Calculated properties

[SevenNet-0 (machine-learned potential)] Sr2CuF8 (C2/m) (remark: without LO-TO splitting): highest-frequency Γ mode without LO–TO splitting = 495 cm-1